DFT results

compound  symmetry  functional  volume per atom [Å3/atom]
Al2 In3 P5  C2/m  DFT-PBEsol  19
Au5 Pd3  Cmmm  DFT (r2SCAN)  17